Task: estimate the WC result for infinite-layer LaNiO2 ((100) plane strained biaxially by -3%).
Answer: volume 12.3 Å³ per atom

Task: estimate the PBEsol result for NiCuIn4 (P4/mmm, tetragonal).
Answer: volume 19.7 Å³ per atom

Task: estimate the r2SCAN+D3(BJ) result for LuScTe2BrCl (Pmm2, orthorhombic) ((001) plane strained biaxially by +1.5%).
Answer: energy relative to the unstrained cell 4.302 meV/atom and mean in-plane stress, positive in tension 1.437 GPa

Task: estimate the PET-OMAD-S (machine-learned potential) result for Na2ZnSnSeS3 (Cm, monoclinic).
Answer: energy of formation -0.76 eV per atom

Task: estimate the PBEsol result for InAl2NAs2 (P3m1, trigonal).
Answer: elastic constant C44 31.61 GPa, Poisson's ratio (Hill average) 0.304, Vickers hardness (empirical estimate) 5.629 GPa, longitudinal speed of sound in a polycrystal 5.370 km/s, transverse speed of sound in a polycrystal 2.850 km/s and elastic Debye temperature 349.0 K

Q: What does LDA give for Ca2MgAu (Cmmm)?
A: The density of states within about 0.4 eV of the Fermi level is 0.685 states/eV per atom.

Q: What does r2SCAN+SOC give for Sn2CGe (P63mc, hexagonal) ((10-10) plane strained biaxially by -3.6%)?
A: The volume is 21.0 Å³ per atom.

Task: estimate the r2SCAN result for In4BAs5 (R3m, rhombohedral).
Answer: density of states within about 0.2 eV of the Fermi level 0.040 states/eV per atom

Task: estimate the PBEsol result for Ba3Hf2SnO9 (P-3m1, trigonal) (keeping the Ba3Ti2SnO9 lattice).
Answer: computed smallest direct gap 4.777 eV

Task: estimate the PBEsol result for PdRh3 (P-6m2, hexagonal).
Answer: resistivity at 300 K 13.6 μΩ cm

Task: estimate the PBEsol result for Ta3Nb4 (I4/mmm, tetragonal) (-2.4% biaxial (001) strain at constant perpendicular cell length).
Answer: computed band gap 0.00 eV

Q: What does PET-OMAD-S (machine-learned potential) give for TiSi2C3 (P3m1, trigonal)?
A: The energy of formation is -0.16 eV per atom.

Task: estimate the PBEsol result for AlGaSb2O8 (P2, monoclinic) (remark: doubtful).
Answer: hole mass (harmonic mean over directions) 4.012 m_e

Q: What does OFR2 give for Lu2AsBi (R-3m, rhombohedral) ((0001) plane strained biaxially by +2.4%)?
A: The volume is 26.0 Å³ per atom.

Task: estimate the SOGGA result for LiAgO (F-43m, cubic).
Answer: volume 12.3 Å³ per atom

Task: estimate the rVV10 result for SrCaI4 (P2/m, monoclinic) (+2% biaxial (100) strain at constant perpendicular cell length) (remark: without LO-TO splitting).
Answer: top optical phonon 180 cm⁻¹